DFT results

Be4Cu6ThY in No. 191 / r²SCAN / bulk modulus 120 GPa